Calculated properties

Task: estimate the DFT (PBE) result for Al2CS (R3m).
Answer: average electron effective mass 0.33 m0

Q: What does DFT (PBEsol) give for Br on the S site (BrS) (next to 3 Re) in MoRe₃S₄Te₄ (R3m) (1 in 8)?
A: The average DOS within approximately ±0.4 eV of the Fermi level is 0.219 states/eV per atom.

Task: estimate the rev-vdW-DF2 result for Al on the Sn site (AlSn) (site 2 of 3) in MgSnO₂ (Pm) (1 in 6) (remark: doubtful: the moment doesn't fit the electron count, so bands are partly filled on this k-mesh).
Answer: theoretical largest eigenvalue gap in the neighborhood of the Fermi level 1.377 eV and theoretical gap between the highest occupied and lowest unoccupied levels 0.000 eV

Q: What does r2SCAN meta-GGA give for a neutral Nb vacancy in NbFeSb (F-43m) (24-atom cell)?
A: The net μ_spin per cell is 5 μ_B and the max. atomic spin moment ms is 1.940 μ_B.

Task: estimate the PET-OMat-S (machine-learned potential) result for a neutral Pt-on-Se antisite (next to 3 Pt) in SnPtS2Se2 (P3m1) (24-atom cell, from the pure elements) (remark: doubtful: it includes the strain energy of another functional's geometry).
Answer: formation enthalpy 1.1 eV

Task: estimate the DFT (PBEsol) result for the (100) surface plane of HfZr₂Ti₃N₆ (C2/m) (9.3 Å film).
Answer: E_vac − EF 3.0 eV

Task: estimate the PET-OMAD-S (machine-learned potential) result for ordered Ti₀.₅Hf₀.₅S₂ (F222).
Answer: average volume per atom 21 Å3/atom

Q: What does DFT-LDA give for Tl₄Ga₄SeSTe₆ (Amm2) (remark: doubtful: it includes the strain energy of another functional's geometry)?
A: The ΔEf is -0.3 eV atom⁻¹.

Q: What does revTPSS give for the neutral vacancy (VTi) in fcc titanium (27-atom cell)?
A: The average DOS within approximately ±0.4 eV of the Fermi level is 1.601 states/eV per atom.

Task: estimate the MACE-MPA-0 (machine-learned potential) result for a neutral O interstitial in GeSi3O8 (C2) (24-atom cell, from the pure elements).
Answer: formation enthalpy 1.7 eV

Task: estimate the optB88-vdW result for the (100) surface of Ag3Sb (Pmmn) (9.8 Å film).
Answer: E_vac − EF 4.7 eV

Q: What does DFT (PBE) give for CdZn3S2Se2 (P3m1)?
A: The bulk modulus is 57 GPa.

Q: What does DFT (PBEsol) give for the (100) surface of CuV2O6 (P-1) (3.5 Å film)?
A: The surface energy is 0.3 J/m².

Task: estimate the DFT (PBE) result for neutral As on the In site (AsIn) in In₂AlAs₃ (I4̄m2) (30-atom cell, from the pure elements).
Answer: formation enthalpy 1.5 eV

Q: What does DFT-LDA give for a neutral native P interstitial (Pᵢ) in ordered GaP₀.₅As₀.₅ (R3m) (32-atom cell, from the pure elements) (remark: doubtful: it includes the strain energy of another functional's geometry)?
A: The formation enthalpy is 3.4 eV.

Q: What does revPBE give for Ag2BrI (C2/m)?
A: The theoretical lowest direct bandgap is 1.208 eV.

Task: estimate the WC result for the (0001) surface plane of MnCo₂ (P3̄m1) (17.9 Å film) (remark: doubtful).
Answer: density of states at the Fermi level 1.648 states/eV per atom

Q: What does mBJ give for MgNiF₄ (Cmmm)?
A: The max. atomic spin moment ms is 1.872 μ_B.

Task: estimate the rev-vdW-DF2 result for PdNiSi (P31m).
Answer: average DOS within approximately ±0.4 eV of the Fermi level 0.283 states/eV per atom

Q: What does DFT (PBE) give for Fe₂Ni (I4/mmm) (under -2% of biaxial strain in the (001) plane)?
A: The average DOS within approximately ±0.4 eV of the Fermi level is 0.878 states/eV per atom, the DOS spin polarization near EF is -13.49 % and the max. atomic spin moment ms is 2.459 μ_B.

Task: estimate the revPBE result for the (112̄0) surface plane of ordered Ga₀.₅Al₀.₅N (P3m1) (6.3 Å film).
Answer: CBM depth below vacuum 3.2 eV

Task: estimate the DFT (PBEsol) result for the (100) surface plane of AlMo (Cmmm) (9.9 Å film) (remark: doubtful: it includes the strain energy of another functional's geometry).
Answer: surface energy 2.4 J/m²

Q: What does DFT-LDA give for the (100) surface of Ag2CuSn (Pmn21) (6.9 Å film)?
A: The average DOS within approximately ±0.2 eV of the Fermi level is 0.325 states/eV per atom.

Q: What does r²SCAN+D3(BJ)-ATM give for N on the C site (N_C) (next to 3 Si and 1 V) in Ta₂VSi₃C₆ (P3m1) (16.7% N)?
A: The average DOS within approximately ±0.4 eV of the Fermi level is 0.343 states/eV per atom, the DOS spin polarization near EF is 19.30 %, the net μ_spin per cell is 1.384 μ_B and the max. atomic spin moment ms is 0.951 μ_B.

Q: What does PET-MAD-S 1.6 (machine-learned potential) give for Ga₅AlSb₃P₃ (Cm)?
A: The bulk modulus is 62 GPa.

Q: What does r2SCAN meta-GGA give for the (112̄0) surface plane of SrGeTeS₆ (P312) (9.5 Å film) (remark: doubtful: it includes the strain energy of another functional's geometry)?
A: The surface energy is -0.1 J/m².

Task: estimate the PET-OMat-S (machine-learned potential) result for InAl₄P₃As₂ (R3m).
Answer: G_VRH 39.86 GPa, E_Hill 100.7 GPa, ν_VRH 0.263, empirically predicted hardness HV 6.018 GPa, polycrystalline longitudinal sound velocity 6.070 km s⁻¹ and transverse elastic wave velocity in the polycrystal 3.441 km s⁻¹

Q: What does r2SCAN meta-GGA give for an isolated sheet of WSSe (R3m) (4 layers) (remark: doubtful)?
A: The E_vac − EF is 3.3 eV.

Task: estimate the DFT (PBE) result for a (100) surface slab of molybdenum disilicide (about 8 Å thick).
Answer: average DOS within approximately ±0.2 eV of the Fermi level 0.573 states/eV per atom

Task: estimate the DFT (PBEsol) result for Mg2Zn2STe3 (Cm).
Answer: theoretical lowest direct bandgap 1.058 eV

Task: estimate the PBE+D3(BJ) result for a neutral missing O atom (VO) (site 3 of 4) in Mg₅Cd₂O₇ (C2/m) (42-atom cell).
Answer: theoretical largest eigenvalue gap in the neighborhood of the Fermi level 1.689 eV and theoretical gap between the highest occupied and lowest unoccupied levels 1.689 eV

Task: estimate the DFT-LDA result for anti-bixbyite magnesium phosphide.
Answer: unit cell dimension a 11.89 Å
Measurements on Mg3P2 (Ia-3) find a = 12.03 Å (cubic, anti-Mn2O3 type).